crystal	space group	system	theory	result
CaCuO2	Cmcm, No. 63	-	MS-B86bl	DOS near EF (about ±0.4 eV) 0.173 states/eV per atom
Hf3Co2Cu	P4/mmm, No. 123	Pd(Cu) defect, 1 in 4	r2SCAN	DOS near EF (about ±0.4 eV) 0.610 states/eV per atom; spin polarization P close to the Fermi level 26.16 %; total spin moment ms of the cell 7.093 μB; maximum site-projected spin moment 1.504 μB
TaTi4Nb4	Fmm2, No. 42	-	HSE06	DOS near EF (about ±0.4 eV) 1.119 states/eV per atom; mixing enthalpy with respect to Fmmm Ta5Nb4 and Fmmm Ti5Nb4 10.93 meV/atom
Sc4PtZn2Ga	R-3m, No. 166	neutral Zn(Sc) defect (8-fold site), 32-atom cell	PBEsol	DOS near EF (about ±0.4 eV) 0.602 states/eV per atom
Ta4W5	I4/mmm	Nb substituting for W (next to 8 W), 1 in 15	LDA	DOS near EF (about ±0.4 eV) 0.718 states/eV per atom
V9Zn2Si16	P1, No. 1	far pair	LDA	DOS near EF (about ±0.4 eV) 0.458 states/eV per atom
Y2Ge2Bi	P4/mbm, No. 127	neutral Y(Bi) defect, 30-atom cell	LDA	DOS near EF (about ±0.4 eV) 0.545 states/eV per atom
CoTi2Si2	P4/mbm	neutral Si vacancy, 30-atom cell	PBEsol	DOS near EF (about ±0.4 eV) 0.661 states/eV per atom
SrNiSi2	R3m, No. 160	neutral H(i) defect, 32-atom cell	BEEF-vdW	DOS near EF (about ±0.4 eV) 0.293 states/eV per atom
ScHf6N8	Fm-3m, No. 225	neutral v(Hf) defect, 30-atom cell	PBEsol	DOS near EF (about ±0.4 eV) 0.106 states/eV per atom
V15Ru	Pm-3m, No. 221	neutral Va(V) defect (site 4 of 4), 32-atom cell	vdW-DF2	DOS near EF (about ±0.4 eV) 1.411 states/eV per atom
Y3Pt12Sn	P4/mmm, No. 123	neutral O(i) defect, 32-atom cell	PBEsol	DOS near EF (about ±0.4 eV) 0.544 states/eV per atom